Crystal  Symmetry  Case  Method  γ_surf [J m⁻²]
KAlH4  Pnma  (210) surface  r²SCAN  0.14
arsenopyrite-type RuSbTe(010)  -  -  r²SCAN  1.01
hexagonal CsMgI3 (cesium magnesium triiodide)  P6_3/mmc, No. 194  (20-21)-oriented surface  r2SCAN+rVV10  0.21
YPt2Si  Pnma  (211) surface  r²SCAN  1.42